Task: estimate the r²SCAN+rVV10 result for Heusler Cu2InSc.
Answer: width of the spectral range with hyperbolic behavior 0.00 eV, metric chroma (C*) 15, CIELAB L* 73, a* 6, yellowness (b*) 13 and lowest of the three principal plasma energies 4.97 eV

Q: What does r2SCAN meta-GGA give for LaFeAl4 [Pmma]?
A: The width of the spectral range with hyperbolic behavior is 0.00 eV, the metric chroma (C*) is 2, the CIELAB L* is 78.2, the a* is 0.00, the yellowness (b*) is -2 and the lowest of the three principal plasma energies is 1.43 eV.